DFT results

At the transition-state theory on r2SCAN+rVV10 level, the reaction SnH3* → SnH* + H2(g) (elimination from an adsorbed fragment; the group's H leaves with one of its own H atoms) at the two atoms of one dimer (Si-SnH3 and Si-H) on otherwise H-covered Si(001)-2×1 (2.36 nm² cell) (remark: not checked against measurements; a higher saddle may lie on the way; a lower path may exist; the surface rearranged as it relaxed) shows a log10 of the rate constant of crossing the barrier in s⁻¹ (400 °C) of 3.3, a log10 of the rate constant of crossing the barrier in s⁻¹ (600 °C) of 5.5, a log10 of the rate constant of crossing the barrier in s⁻¹ (800 °C) of 6.9 and a log10 of the rate constant of crossing the barrier in s⁻¹ (1000 °C) of 7.8.